DFT results

Task: estimate the r²SCAN+rVV10 result for BiIn2Se4 (space group Imma, no. 74).
Answer: modulus of rigidity 9 GPa and elastic modulus 26 GPa

Q: What does r²SCAN+rVV10 give for CuNOF4 (space group P21/m, no. 11)?
A: The modulus of rigidity is 20 GPa and the elastic modulus is 53 GPa.